compound, symmetry, case, functional, result
EuHgSn, "P6_3mc, No. 186", "neutral Sn vacancy, Sn-rich conditions", r²SCAN, unrelaxed formation energy E_f 1.87 eV; ΔM_tot -0.1 μ_B
Zn3TeS2, "Cc, No. 9", "H interstitial, in the growth regime where the defect forms most readily", r2SCAN with HSE06 band edges, defect formation energy with E_F halfway between the VBM and CBM 1.97 eV